the reaction CH3NCH2* → CH3NCH* + H* on Al-terminated D023-ZrAl3(110) was studied in rev-vdW-DF2 (remark: not checked against measurements), where its reaction energy (each species adsorbed separately) equals -0.15 eV.
Within optB88-vdW//rev-vdW-DF2, the reaction Al(CH$_3$CH(CH$_2$)CH$_3$)* + H* → Al* + CH$_3$CH(CH$_3$)CH$_3$* on Al-terminated NiAl(100) (remark: this method puts whole depositions too far uphill) is found to have a reaction energy (each species adsorbed separately) of 0.34 eV.
the reaction AlH(CH3)2* → Al(CH3)2* + H* on Al-terminated RuAl(100) precovered with 1.9 chd per nm² (1.61 nm² cell, chd: 1,3-cyclohexadiene) was studied in optB88-vdW//rev-vdW-DF2 (remark: this method puts whole depositions too far uphill; the program warned about an electronic state), where its reaction energy (each species adsorbed separately) equals 0.70 eV.
the surface step CHC* + O* → C2* + OH* on the (100) face of rhodium was studied in rev-vdW-DF2 (remark: not checked against measurements), where its reaction energy (each species adsorbed separately) equals 0.81 eV.
H$_2$O* → OH* + H* on Ru(0001) at a DMPD precoverage of 1.3 nm⁻² (1.59 nm² cell, dmpd: 2,4-dimethylpentadienyl) was studied in r2SCAN+rVV10//rev-vdW-DF2 (remark: not checked against measurements), where its reaction energy (each species adsorbed separately) equals -0.49 eV.
Within r2SCAN+rVV10, the reaction P(SiH3)3(g) → P(SiH3)2* + SiH3* (dissociative adsorption; P(SiH3)2 goes to the Si adatom and SiH3 to the Si rest atom) at an adatom and the nearest rest atom (bare Si and bare Si) on clean Si(111)-2×2 with adatoms (1.54 nm² cell) (remark: not checked against measurements) is found to have a reaction energy (from the separated reactants to the product) of -2.43 eV.
the dissociation of adsorbed COOH into adsorbed CO$_2$ and H on Ir(100) was studied in optB88-vdW//rev-vdW-DF2 (remark: not checked against measurements), where its reaction energy (each species adsorbed separately) equals 0.28 eV.
Within r2SCAN+rVV10//rev-vdW-DF2, the reaction AlCl* → Al* + Cl* on Al/Cu-terminated η2-CuAl(001) (axes b < c < a) (remark: this method puts whole depositions too far uphill) is found to have a reaction energy (each species adsorbed separately) of -0.07 eV.
Within RPBE//r2SCAN+rVV10, the reaction C(CH3)3* → H* + CH2C(CH3)2(g) (β-hydride elimination; the group's β H atom goes to the Al atom that bore the alkyl) at two bonded surface atoms (Al-C(CH3)3 and bare As) on otherwise clean AlAs(110) (1.36 nm² cell) (remark: not checked against measurements) is found to have a reaction energy (to the separated products) of 0.32 eV, a reaction energy (to the adsorbed products, before desorption) of 0.57 eV and a desorption energy of the gaseous product of -0.25 eV.
CH$_3$N(CH$_3$)CH$_2$CHN(CH$_3$)CH$_3$_ad → CH$_3$N(CH$_3$)CHCH$_2$_ad + N(CH$_3$)$_2$_ad on NiSi(010) (Ni/Si-term., b < a < c) was studied in RPBE//rev-vdW-DF2 (remark: not checked against measurements), where its reaction energy (each species adsorbed separately) equals -1.02 eV.
The reaction OH* + AcOH → OAc* + H2O (surface group's replacement) on hydroxylated hexagonal La2O3(0001), with 10.0 OH per nm² (1.20 nm² cell) was studied in r2SCAN+rVV10 (remark: not checked against measurements), where its reaction energy (from the separated reactants to the separated products, at the best site found) equals -0.96 eV.
Within r2SCAN+rVV10//rev-vdW-DF2, HCOOH* → CHOH* + O* on Mo(321) already carrying 9.0 × 10¹⁴ CO/cm² (supercell area of 1.11 nm²) (remark: not checked against measurements; the surface itself rearranges; the layer rearranges into a higher form than its reference, and a lower one may exist; the layer has a lower arrangement that the search missed; the search may have missed a lower arrangement of the layer) is found to have a reaction energy (each species adsorbed separately) of -0.82 eV.
The etch step (*Si)GeF3 + HF(g) → *SiH + GeF4(g) (HF breaking the last Ge-Si back bond; once the site has reacted with 2 F2) on dimerized Si$_{0.5}$Ge$_{0.5}$(100)-(2×1) with all dimer atoms singly capped by fluorine (at the Ge that starts bonded to F at 1.70, F at 1.76, F at 1.76, F at 2.27 and Si at 2.37 Å, whose 2.37 Å bond breaks, 1.22 nm² cell) was studied in RPBE//r2SCAN+rVV10 (remark: not checked against measurements; may include the relief of strain in an etched pit; one random arrangement of the alloy; other bonds change too), where its reaction energy (from the separated reactants to the separated products) equals -0.70 eV, its reaction energy (from the separated reactants to the adsorbed products, before desorption) equals -0.43 eV and its desorption energy of the gaseous product equals -0.26 eV.